Simulation summary

Formula, Space group, Functional, Result
tetragonal Ag2BGaSe4, I-4, PBEsol, unit cell dimension a 5.776 Å; c-axis length 10.30 Å; mass per unit volume 5.914 g/cm³; average nearest-neighbour interatomic distance 2.251 Å
monoclinic HfTa2Te6, C2/m, r2SCAN+D3(BJ), atomic volume 28.0 A^3/atom
rhombohedral AuIO2Pb2, R-3m, PBEsol, Debye temperature from elastic constants 112.8 K
V2MoSi2, P4/mbm, PBEsol+SOC, density of electronic states g(E) within roughly 0.2 eV on either side of the Fermi level 0.880 states/eV per atom